First-principles data

Calculations on Ga6P2As3Sb (Cm) with PBE yield an average volume per atom of 23.7 A^3/atom.

Calculations on monoclinic In3Al3Sb2P2As2 (Cm) with MACE-MPA-0+D3(BJ) (machine-learned potential) yield an average volume per atom of 26.1 A^3/atom.

Calculations on rhombohedral Na3LiBr3Cl (R3m) with PBE yield an average volume per atom of 31.9 A^3/atom.

Calculations on tetragonal SnSiO4 (I-4) with PBEsol yield an average volume per atom of 17.8 A^3/atom.

Calculations on Al5GaP6 (P31m) with PBE yield an average volume per atom of 20.9 A^3/atom.

With LDA, we obtain for Ba4HfZrSi4O16 (P4) an average volume per atom of 14.6 A^3/atom.

With PBE, we obtain for rhombohedral Zr3NbC4 (R-3m) an average volume per atom of 12.6 A^3/atom.

Calculations on WCrSi4 (Cmmm) with LDA yield an average volume per atom of 12.5 A^3/atom.